First-principles data

When the gas-phase reaction Al(EtCp)(CH3)2 → Al(cyclo[C(CH2CH2)CHCHCHCH])(CH3) + CH4 is calculated with rev-vdW-DF2//PBE0-D3(BJ) (remark: not checked against measurements), the ΔH$_{rxn}$ at 298 K is 52.2 kJ mol⁻¹.